Simulation summary

cubic cobalt monoaluminide (Pm-3m), under a constant hydrostatic tension of 2 GPa, in tension along [111], other stresses relaxed, stress and strain counted from the hydrostatic state by DFT (r2SCAN) (remark: run without spin, though a magnetic state lies lower at the highest stress) → length of the most stretched Co–Al bond at 12.5% tensile strain 2.757 Å, length of the most stretched Co–Al bond at 15% tensile strain 2.818 Å, length of the most stretched Co–Al bond at 17.5% tensile strain 2.879 Å, length of the most stretched Co–Al bond at 20% tensile strain 2.940 Å, length of the most stretched Co–Al bond at 22.5% tensile strain 3.002 Å, length of the most stretched Co–Al bond at 25% tensile strain 3.063 Å